Computed values

[DFT-r2SCAN] SrCaPd4In2 [P-6m2]: cell volume per atom = 22 Å^3/atom
[DFT-r2SCAN] Li3Nd2(BO3)3 [P21/c]: closest B–O contact distance = 1.37 Å, closest Li–O contact distance = 1.91 Å, closest Nd–O contact distance = 2.41 Å
[DFT-r2SCAN] Ca₇Mg [Fm3̄m]: density of states at the Fermi level = 1.16 per eV per atom
[DFT-r2SCAN] PaTcPO [P4/nmm]: Pa magnetic moment = 0.53 Bohr magnetons, Tc magnetic moment = -0.06 Bohr magnetons
[DFT-r2SCAN] Sr₂ScPt₃Ge₄ [P4̄m2]: Im ε_inter at ħω = 3 eV = 8.2, Im ε_inter at ħω = 5 eV = 6.5
[r2SCAN+rVV10] C14H12Br2S3 [P21212]: VBM-referenced center of mass of the occupied Br 4p partial DOS = -2.66 eV
[DFT-r2SCAN] Sc3Cu3GeSi2 [P-62m]: Sc 3d orbital occupancy per atom = 2.0, centroid of the occupied Sc 3d PDOS (E_F = 0) = -2.30 eV, Cu 3d orbital occupancy per atom = 9.7, centroid of the occupied Cu 3d PDOS (E_F = 0) = -3.52 eV, Ge 4s orbital occupancy per atom = 1.5, centroid of the occupied Ge 4s PDOS (E_F = 0) = -9.21 eV
[DFT-r2SCAN] La₆Co₁₃Bi [I4/mcm]: μ_0M = 0.62 T, electron spin polarisation at ε_F = -38 %
[DFT-r2SCAN] Ba₃Zn₂ [P4/mbm]: minimum Zn–Zn interatomic distance = 2.52 Å, closest Ba–Zn contact distance = 3.46 Å
[r2SCAN+U] Tl₂HgPu₃O₁₂ [P1̄]: average Bader charge of Tl = 0.86 e, average Bader charge of Hg = 1.09 e, average Bader charge of Pu = 2.78 e, average Bader charge of O = -0.93 e
[r2SCAN+rVV10] NaCl-type NpSb: Np 6d orbital occupancy per atom = 2.2, Np 5f orbital occupancy per atom = 4.1, centroid of the occupied Np 5f PDOS (E_F = 0) = -1.04 eV, Sb 5s orbital occupancy per atom = 1.4, centroid of the occupied Sb 5s PDOS (E_F = 0) = -9.08 eV, Sb 5p orbital occupancy per atom = 3.6
[r2SCAN+U] NaVMo₂O₈ [C2/m]: μ_0M = 0.13 T
[r2SCAN+rVV10] MoO₂Cl₂·H₂O [Pmn2₁]: electron effective mass = 3.50 m_e
[DFT-r2SCAN] Cu₂AgAu₈ [Cmmm]: density of states at the Fermi level = 0.24 per eV per atom
[r2SCAN+rVV10] Rb3Tb2DyTe6 [C2/m]: m_e* (DOS) = 1.3 m_e, electron effective density of states (Nc) at room temperature = 3.8e+19 cm^-3, splitting between the lowest and second-lowest conduction bands = 0.21 eV, hole mass = 0.52 m_e, valence band DOS mass = 1.0 m_e, N_v at room temperature = 2.7e+19 cm^-3
[DFT-r2SCAN] CuZn₄ [I4/m]: density of states at the Fermi level = 0.26 per eV per atom
[DFT-r2SCAN] YCo₂B₂C [I4/mmm]: single-crystal elastic constant C11 = 308 GPa, single-crystal elastic constant C12 = 151 GPa, single-crystal elastic constant C13 = 131 GPa, single-crystal elastic constant C33 = 282 GPa, single-crystal elastic constant C44 = 68.7 GPa, single-crystal elastic constant C66 = 154 GPa
[DFT-r2SCAN] Ti₃V₂Al₃ [Immm]: single-crystal elastic constant C44 = 10.7 GPa, single-crystal elastic constant C55 = 104 GPa, single-crystal elastic constant C66 = 124 GPa
[r2SCAN+rVV10 shifted to the HSE06 gap] PuCl₄ [Cmmm]: long-wavelength refractive index = 1.94, high-frequency dielectric constant ε_∞ = 3.78, real part of the complex refractive index at 589 nm = 2.04, double refraction at long wavelengths = 0.294, birefringence (λ = 589 nm) = 0.384, direct absorption edge (α = 1 μm⁻¹) = 2.71 eV
[r2SCAN+rVV10] InSb₂S₄F [C2/m]: single-crystal elastic constant C46 = 14.8 GPa
[r2SCAN+rVV10] Ba₄ZrAs₄ [P4₂/nmc]: formation enthalpy = -1.4 eV/atom
[r2SCAN+U] Ba₂Mn₂F₁₁ [P3₂]: m_e* (DOS) = 6.5 m_e, electron effective density of states (Nc) at room temperature = 4.2e+20 cm^-3, energy distance to the next-lowest conduction band with the same spin orientation = 0.00 eV, spin splitting between the conduction band edges = 1.20 eV, hole mass = 35 m_e, valence band DOS mass = 8.4 m_e
[r2SCAN+rVV10] Gd(SH)₂Br [P2₁/m]: T_C = 1.8 K, magnetic transition temperature (MFA) = 4.8 K, paramagnetic Curie–Weiss temperature = 4.8 K, magnon energy bandwidth = 0.81 meV
[DFT-r2SCAN] Sc₄GaC₂Bi [P6̄m2]: Im ε_inter at ħω = 3 eV = 7.9, Im ε_inter at ħω = 5 eV = 8.0
[r2SCAN+rVV10] Ba₂Pd₅Bi₃ [Ibam]: bulk resistivity times mean free path along the axis where the product is largest = 44.3 ×10⁻¹⁶ Ω m²
[DFT-r2SCAN] In₅Ga₆ [C2/m]: density of states at the Fermi level = 0.40 per eV per atom
[DFT-r2SCAN] SrAu₃Sn₃ [Pmmn]: formation enthalpy = -0.4 eV/atom
[DFT-r2SCAN] Fe₂AlGe [P4/mmm]: mean Fe spin magnetic moment including the spin polarization it induces = 1.68 Bohr magnetons
[DFT-r2SCAN] Sc₂Pt₄GaGe [Amm2]: magnitude of e²qQ/h at the Ge site = 30.0 MHz, highest zero-field quadrupole resonance frequency of the Ge nuclei = 4.91 MHz
[r2SCAN+rVV10] SrNiC [P4/nmm]: density of states at the Fermi level = 0.45 per eV per atom
[DFT-r2SCAN] KNpTiO₅ [C2/c]: electron effective mass = 3.80 m_e
[r2SCAN+rVV10] PbTiO₃ [P2₁/m]: electric field gradient V_zz at Pb = -38.5 ×10²¹ V/m², EFG asymmetry (Pb) = 0.27, electric field gradient V_zz at Ti = 6.83 ×10²¹ V/m², EFG asymmetry (Ti) = 0.22, magnitude of e²qQ/h at the Ti site = 40.8 MHz, highest zero-field quadrupole resonance frequency of the Ti nuclei = 8.70 MHz